Computed values

Crystal	Space group	Case	Theory	Median heat-carrier MFP [nm]	Median v_g (heat carriers) [km/s]	Thermal-conductivity-weighted median phonon lifetime [ps]
AgInS2	R-3m	at 300 K	DFT (r2SCAN)	16	2.3	6.5
tetragonal UP2S6	P42/m	at 300 K	r²SCAN+rVV10	71	2.0	28